Simulation summary

Calculations on substitutional manganese (Mn_Si) in silicon-I (charge +1, spin 1, about Td symmetry, nucleus: Si with 4 Si at 2.35 to 2.36 Å, 3.88 Å from the atom with the most spin, mean of 12 alike) with HSE06 (remark: may be spin-contaminated; the isotropic part lacks core polarization) yield an isotropic HFCC of ²⁹Si of -5.88 MHz and an anisotropic part b of the silicon-29 hyperfine interaction (where A∥ = a + 2b) of 0.75 MHz.
Calculations on manganese incorporated on the silicon sublattice (Mn_Si) in 4H-silicon carbide (P6_3mc) (4H polytype, charge -1, spin 2, on the quasi-cubic site of Si, about Cs symmetry, nucleus: Si with 4 C at 1.83 to 1.90 Å, 3.09 Å from the atom with the most spin, mean of 2 alike, the higher in isotropic coupling's size of 2 such) with PBEsol on HSE06 geometries (remark: the isotropic part lacks core polarization) yield an isotropic HFCC of ²⁹Si of -10.4 MHz and an anisotropic part b of the silicon-29 hyperfine interaction (where A∥ = a + 2b) of -0.64 MHz.
Calculations on the carbon–magnesium complex (C_O–Mg_Si) in α-quartz silica (charge 0, spin 1, about C1 symmetry, nucleus: Si with 3 O at 1.62 Å and 1 C at 1.84 Å, 1.84 Å from the atom with the most spin) with HSE06 (remark: the ground state is unsure; the isotropic part lacks core polarization) yield an isotropic HFCC of ²⁹Si of -19.0 MHz and an anisotropic part b of the silicon-29 hyperfine interaction (where A∥ = a + 2b) of -3.49 MHz.